Simulation summary

According to ωB97X-D3(BJ), gaseous FeCl2(CO)3⁻ (doublet, anion of: tricarbonyldichloroiron) has a widest angle at iron between Fe–C and Fe–Cl bonds of 121 deg and a bond angle ∠(Cl–Fe–Cl) of 119 deg.